Computed values

Within r2SCAN meta-GGA, MgMn3Pt12 (space group P4/mmm, tetragonal) is found to have a total magnetic moment per atom of 0.84 μB per atom.